{"formula": "orthorhombic K2N4O3", "sg": "Pmn21", "xc": "r2SCAN+rVV10", "density [g/cm³]": 2.32, "energy above competing phases [meV/atom]": 63, "cohesive energy [eV/atom]": 4.01}